[LAK on r2SCAN geometries] amorphous InGaZnO4 quenched at 270 K/ps, H atom (of a hydroxyl; nearest O at 0.967 and 2.32 Å; its O has In at 2.22 Å (which has 6 O), In at 2.24 Å (3 O), Zn at 2.24 Å (5 O)) at interstitial H (charge -1; as a hydroxyl; nearest metals Zn at 2.5 Å, In at 2.5 Å, In at 2.7 Å, Zn at 2.7 Å and Zn at 2.8 Å) (remark: such values missed their lab check, which had only other elements; a learned potential made the glass; the structure isn't a minimum in HSE06; it may ionize in a larger cell; metals trap two of the electrons, and in HSE06 such forms are almost never as stable as charge +1; includes a lasting rearrangement of the glass): quadrupole coupling C_Q of ²H = 0.297 MHz, field-gradient asymmetry η = 0.04
[LAK on r2SCAN geometries] amorphous oxide with a metal composition of In:Ga:Zn = 1:1:2, H atom (neighbours Zn at 1.72 Å (which has 3 O), In at 2.06 Å (4 O), In at 2.28 Å (5 O); nearest O at 2.63 and 2.79 Å) at an O vacancy holding two H (charge +2; as one H on metal and a hydroxyl; the missing O was bonded to 3 In and 1 Zn; nearest metals Zn at 1.9 Å, In at 2.0 Å, In at 2.3 Å, In at 2.9 Å and Zn at 3.7 Å) (remark: such values missed their lab check, which had only other elements; a learned potential made the glass): quadrupole coupling C_Q of ²H = -0.034 MHz, field-gradient asymmetry η = 0.82
[r²SCAN] amorphous oxide with a metal composition of In:Ga:Zn = 5:1:3, H atom (neighbours Zn at 1.74 Å (which has 3 O), In at 1.89 Å (5 O); nearest O at 2.59 and 2.61 Å) at an O vacancy holding two H (charge 0; as two H on metals; the missing O was bonded to 3 In and 1 Zn; nearest metals In at 2.0 Å, In at 2.5 Å, Zn at 2.5 Å, In at 2.7 Å and In at 2.8 Å) (remark: such values missed their lab check, which had only other elements; a learned potential made the glass; includes a lasting rearrangement of the glass): quadrupole coupling C_Q of ²H = 0.050 MHz, field-gradient asymmetry η = 0.42
[r²SCAN] amorphous In-Ga-Zn oxide (In:Ga:Zn = 3:1:1), H atom (neighbours In at 1.89 Å (which has 5 O), In at 1.99 Å (4 O); nearest O at 2.38 and 2.48 Å) at interstitial H (charge -1; as H on metal; nearest metals In at 1.9 Å, In at 2.0 Å, In at 2.7 Å, Zn at 2.9 Å and In at 3.2 Å) (remark: such values missed their lab check, which had only other elements; a learned potential made the glass; usually not the lowest form at this charge; includes a lasting rearrangement of the glass): quadrupole coupling C_Q of ²H = 0.034 MHz, field-gradient asymmetry η = 0.77
[HSE06 on r2SCAN geometries] amorphous oxide with a metal composition of In:Ga:Zn = 4:2:3, H atom (neighbours Zn at 1.70 Å (which has 3 O), Zn at 1.71 Å (3 O); nearest O at 2.70 and 2.88 Å) at an O vacancy holding one H (charge +1; as H on metal; the missing O was bonded to 1 In, 1 Ga and 2 Zn; nearest metals Zn at 1.8 Å, Zn at 2.1 Å, In at 2.5 Å, Ga at 2.9 Å and Zn at 3.4 Å) (remark: such values missed their lab check, which had only other elements; a learned potential made the glass): quadrupole coupling C_Q of ²H = 0.082 MHz, field-gradient asymmetry η = 0.05
[HSE06 on r2SCAN geometries] amorphous In-Ga oxide (In:Ga = 1:1), H atom (of a hydroxyl; nearest O at 0.983 and 1.80 Å; its O has Ga at 1.95 Å (which has 5 O), In at 2.37 Å (4 O), In at 2.39 Å (6 O)) at interstitial H (charge -1; as a hydroxyl; nearest metals Ga at 2.5 Å, In at 2.7 Å, Ga at 2.8 Å, In at 3.1 Å and Ga at 3.3 Å) (remark: such values missed their lab check, which had only other elements; a learned potential made the glass; it may ionize in a larger cell; metals trap two of the electrons, and in HSE06 such forms are almost never as stable as charge +1; includes a lasting rearrangement of the glass): quadrupole coupling C_Q of ²H = 0.241 MHz, field-gradient asymmetry η = 0.04
[HSE06 on r2SCAN geometries] amorphous gallium-zinc oxide (5:1 Ga:Zn), H atom (of a hydroxyl; nearest O at 0.979 and 1.90 Å; its O has Ga at 1.82 Å (which has 4 O), Ga at 1.97 Å (6 O)) at interstitial H (charge +1; as a hydroxyl; nearest metals Ga at 2.3 Å, Ga at 2.4 Å, Ga at 2.5 Å, Ga at 2.5 Å and Ga at 3.1 Å) (remark: such values missed their lab check, which had only other elements; a learned potential made the glass): quadrupole coupling C_Q of ²H = 0.243 MHz, field-gradient asymmetry η = 0.10
[LAK on r2SCAN geometries] amorphous In-Zn oxide (In:Zn = 1:1), H atom (of a hydroxyl; nearest O at 0.999 and 1.58 Å; its O has Zn at 1.98 Å (which has 5 O), In at 2.24 Å (5 O)) at interstitial H (charge -1; as a hydroxyl; nearest metals Zn at 2.4 Å, Zn at 2.4 Å, Zn at 2.5 Å, In at 2.7 Å and In at 3.0 Å) (remark: such values missed their lab check, which had only other elements; a learned potential made the glass; it may ionize in a larger cell; metals trap two of the electrons, and in HSE06 such forms are almost never as stable as charge +1): quadrupole coupling C_Q of ²H = 0.189 MHz, field-gradient asymmetry η = 0.10
[r²SCAN] amorphous Ga2O3 (a-Ga2O3), H atom (of a hydroxyl; nearest O at 1.012 and 2.56 Å; its O has Ga at 1.88 Å (which has 5 O), Ga at 1.92 Å (5 O)) at interstitial H (charge -1; as a hydroxyl; nearest metals Ga at 2.0 Å, Ga at 2.5 Å, Ga at 2.5 Å, Ga at 3.1 Å and Ga at 3.7 Å) (remark: such values missed their lab check, which had only other elements; a learned potential made the glass; metals trap two of the electrons, and in HSE06 such forms are almost never as stable as charge +1): quadrupole coupling C_Q of ²H = 0.189 MHz, field-gradient asymmetry η = 0.08
[LAK on r2SCAN geometries] amorphous oxide with a metal composition of In:Ga:Zn = 3:1:2, H atom (of a hydroxyl; nearest O at 0.992 and 1.72 Å; its O has Ga at 1.92 Å (which has 5 O), Zn at 2.07 Å (4 O), In at 2.52 Å (5 O)) at interstitial H (charge +1; as a hydroxyl; nearest metals Zn at 2.3 Å, Ga at 2.4 Å, Zn at 2.7 Å, In at 2.8 Å and Ga at 2.9 Å) (remark: such values missed their lab check, which had only other elements; a learned potential made the glass): quadrupole coupling C_Q of ²H = 0.215 MHz, field-gradient asymmetry η = 0.05
[HSE06 on r2SCAN geometries] amorphous oxide with a metal composition of In:Ga:Zn = 10:1:1, H atom (of a hydroxyl; nearest O at 0.982 and 2.13 Å; its O has Zn at 2.12 Å (which has 4 O), In at 2.19 Å (5 O), In at 2.20 Å (6 O)) at interstitial H (charge +1; as a hydroxyl; nearest metals In at 2.5 Å, In at 2.6 Å, Zn at 2.8 Å, In at 3.1 Å and Ga at 3.3 Å) (remark: such values missed their lab check, which had only other elements; a learned potential made the glass): quadrupole coupling C_Q of ²H = 0.249 MHz, field-gradient asymmetry η = 0.04
[LAK on r2SCAN geometries] amorphous indium-zinc oxide (1:3 In:Zn), H atom (neighbours Zn at 1.62 Å (which has 4 O), In at 1.96 Å (5 O); nearest O at 2.60 and 2.70 Å; H at 2.18 Å) at an O vacancy holding two H (charge 0; as two H on metals; the missing O was bonded to 1 In and 3 Zn; nearest metals Zn at 2.1 Å, Zn at 2.1 Å, Zn at 2.3 Å, In at 2.3 Å and Zn at 3.2 Å) (remark: such values missed their lab check, which had only other elements; a learned potential made the glass): quadrupole coupling C_Q of ²H = 0.061 MHz, field-gradient asymmetry η = 0.48